Calculated properties

| crystal | space group | case | theory | remark | result |
|---|---|---|---|---|---|
| Sr2PtCu3Ge4 | C222, No. 21 | Al_{Ge} center (site 3 of 3), 1 in every 12 substituted | r2SCAN | - | density of states within about 0.4 eV of the Fermi level 0.404 states/eV per atom |
| Hf4PtPd | P4/mmm, No. 123 | Al_{Pt} center, 1 in every 4 substituted | r2SCAN | - | density of states within about 0.4 eV of the Fermi level 0.598 states/eV per atom |
| ordered Ta0.5Nb0.5W1.75Mo0.25 | P3m1, No. 156 | Hf_{Nb} center (14-fold site), 1 in every 6 substituted | LDA | - | density of states within about 0.4 eV of the Fermi level 0.527 states/eV per atom |
| Ti6Ir7Al16 | Fm-3m, No. 225 | V_{Ir}^{0} center (site 1 of 2), supercell size: 29 atoms | r2SCAN | - | density of states within about 0.4 eV of the Fermi level 0.439 states/eV per atom |
| NbTiS2Se2 | C2/m, No. 12 | - | r2SCAN | - | density of states within about 0.4 eV of the Fermi level 0.451 states/eV per atom |
| HfTaFe4 | F-43m | Zn substituting for Fe, 1 in 16 | MS-B86bl | - | density of states within about 0.4 eV of the Fermi level 0.758 states/eV per atom; spin polarisation near the Fermi level -17.22 %; largest spin moment on one atom 1.973 μB |
| BaIrPtGa2 | P4/nmm | neutral Ga vacancy (5-fold site), 30-atom cell | HSE06 | - | density of states within about 0.4 eV of the Fermi level 0.404 states/eV per atom |
| Pd3Te2 | R32 | - | TM | - | density of states within about 0.4 eV of the Fermi level 0.385 states/eV per atom |
| Zr3NbAl2C2 | P3m1, No. 156 | - | mBEEF | - | density of states within about 0.4 eV of the Fermi level 0.357 states/eV per atom |
| YAuBi2 | C2/m | neutral Y vacancy, 32-atom cell | PBEsol | - | density of states within about 0.4 eV of the Fermi level 0.488 states/eV per atom |
| Rh2Al3 | P-3m1, No. 164 | - | HSE06 | - | density of states within about 0.4 eV of the Fermi level 0.419 states/eV per atom |
| TaRhNiZn | I-4m2, No. 119 | Ti_{Ta} center, 1 in every 8 substituted | PBEsol | doubtful: the average over energy may be far from the value at the Fermi level itself, and can even change the other way | density of states within about 0.4 eV of the Fermi level 0.444 states/eV per atom |
| Sr2Mg4Sn3Bi | P-4m2, No. 115 | Mg_{Sn}^{0} center (5-fold site), supercell size: 30 atoms | HSE06 | - | density of states within about 0.4 eV of the Fermi level 0.246 states/eV per atom |
| WAlC2 | P3m1, No. 156 | Si_{C} center (next to 1 Al and 3 W), 1 in every 18 substituted | r2SCAN | - | density of states within about 0.4 eV of the Fermi level 0.294 states/eV per atom |
| Pd13Cu3 | Amm2, No. 38 | V_{Cu}^{0} center (next to 1 Cu and 11 Pd), supercell size: 32 atoms | r2SCAN | - | density of states within about 0.4 eV of the Fermi level 1.413 states/eV per atom |
| ScPd6Pb2 | P-62m, No. 189 | - | HSE06 | - | density of states within about 0.4 eV of the Fermi level 0.229 states/eV per atom |